Task: estimate the AM05 result for InCuIrHf in F-43m, No. 216.
Answer: density of states within about 0.2 eV of the Fermi energy 0.593 states/eV per atom and mean Fermi velocity ⟨vF⟩ 4.415 10⁵ m/s